Li4Ba4BiSb3 (I4mm, No. 107) by r²SCAN (remark: doubtful) => m_e* 0.58 m_e
CdAt2 (R-3m) by r²SCAN+D3(BJ) => m_e* 0.14 m_e
WO2Cl2 (Cc) by rVV10 => m_e* 0.76 m_e
InAlO3 (Cmc2_1, No. 36) by TASK => m_e* 0.38 m_e
Zn3Cd5SeTe7 (Pmm2, No. 25) by r²SCAN => m_e* 0.10 m_e
tribarium tungstate (R-3, No. 148) by r²SCAN => m_e* 1.04 m_e
ZnCd7S2Se4Te2 (Imm2, No. 44) by r²SCAN => m_e* 0.10 m_e
InGa5TeSe5 (Cm) by r²SCAN+rVV10 => m_e* 0.14 m_e
LuBiO4 (P2/c, No. 13) by PBEsol => m_e* 0.22 m_e
SrAgBiSe3 (P21/m) by rev-vdW-DF2 => m_e* 0.24 m_e
ZnPS3 (P-1) by HSE06+D3 (remark: doubtful) => m_e* 0.71 m_e
ZnAlSbTe (R3m, No. 160) by LDA => m_e* 0.09 m_e
Mg2Ga2S2Se3 (P-3m1, No. 164), atomically thin sheet, 1 monolayer by rVV10 => m_e* 0.13 m_e
ordered Sr0.5Ca0.5S (I4_1/amd, No. 141) by PBEsol (remark: doubtful) => m_e* 0.40 m_e
AgHg2AlS4 (Ama2) by r²SCAN+D3(BJ) => m_e* 0.14 m_e
TeSO4 (Ima2, No. 46) by r²SCAN => m_e* 0.64 m_e
Cs2SeO3 (P-3m1) by HSE06 (remark: doubtful) => m_e* 1.33 m_e
Zn5S4Te (I-4) by PBEsol => m_e* 0.14 m_e
Mg4ZnSTeSe3 (P1, No. 1) by PBEsol => m_e* 0.17 m_e
Fr2HCl (R-3m) by HSE06 => m_e* 0.45 m_e
BaAgCuSeS (C2/m, No. 12) by BEEF-vdW (remark: doubtful) => m_e* 0.25 m_e
Ca2MgO3 (P-3m1, No. 164) by sX-LDA (remark: doubtful) => m_e* 0.37 m_e
ZrBrCl (P2_1/m, No. 11), atomically thin sheet, 2 monolayers by rVV10 (remark: doubtful) => m_e* 0.51 m_e
Mg4ZnCd3Te8 (C2, No. 5) by SCAN+rVV10 => m_e* 0.15 m_e